Computed values

Calculations on Sr2Pd3AuSi4 in P-4m2 with DFT-r2SCAN yield a states at Fermi level with spin-orbit coupling of 0.50 per eV per atom.
With DFT-r2SCAN, we obtain for MAX-phase Hf2SnN a states at Fermi level with spin-orbit coupling of 0.37 per eV per atom.
With DFT-r2SCAN, we obtain for ordered Ta1.5Nb0.5GaB in P3m1 a states at Fermi level with spin-orbit coupling of 0.23 per eV per atom.
Calculations on BaTh2P3 in P6_3/mmc with r²SCAN+rVV10 yield a states at Fermi level with spin-orbit coupling of 0.32 per eV per atom.
With DFT-r2SCAN, we obtain for ZrTaC2 in P4/mmm a states at Fermi level with spin-orbit coupling of 0.27 per eV per atom and a cohesive energy with spin-orbit coupling of 7.93 eV/atom.
Calculations on YScRhIr in F-43m with DFT-r2SCAN yield a states at Fermi level with spin-orbit coupling of 0.29 per eV per atom and a cohesive energy with spin-orbit coupling of 5.87 eV/atom.
Calculations on Fe5Ir in Cmmm with DFT-r2SCAN yield a states at Fermi level with spin-orbit coupling of 0.49 per eV per atom and a cohesive energy with spin-orbit coupling of 5.02 eV/atom.
With DFT-r2SCAN, we obtain for Re2Al in I4/mmm a states at Fermi level with spin-orbit coupling of 0.47 per eV per atom.
Calculations on ScHfFeRu in F-43m with DFT-r2SCAN yield a states at Fermi level with spin-orbit coupling of 0.67 per eV per atom and a cohesive energy with spin-orbit coupling of 5.54 eV/atom.
With DFT-r2SCAN, we obtain for CrHf2S4 in C2/m a states at Fermi level with spin-orbit coupling of 0.30 per eV per atom and a cohesive energy with spin-orbit coupling of 5.41 eV/atom.
With r²SCAN+rVV10, we obtain for ordered HfTe1.5Se0.5 in P-3m1 a states at Fermi level with spin-orbit coupling of 0.11 per eV per atom.
Calculations on Cu3I4 in P-43m with r²SCAN+rVV10 yield a states at Fermi level with spin-orbit coupling of 0.57 per eV per atom.
Calculations on Pd14AuGe in Amm2 with DFT-r2SCAN yield a states at Fermi level with spin-orbit coupling of 1.27 per eV per atom.
Calculations on Pu4Sb2AsN2 in C2/m with DFT-r2SCAN yield a states at Fermi level with spin-orbit coupling of 0.82 per eV per atom.
Calculations on KTh2Se6 in Immm with r²SCAN+rVV10 yield a states at Fermi level with spin-orbit coupling of 0.08 per eV per atom.
Calculations on Ca8Pt2Si in Cm with DFT-r2SCAN yield a states at Fermi level with spin-orbit coupling of 0.47 per eV per atom and a cohesive energy with spin-orbit coupling of 3.37 eV/atom.